DFT results

tetragonal Li8Au (space group #139) by PBEsol → total magnetic moment per atom 0.00 Bohr magnetons per atom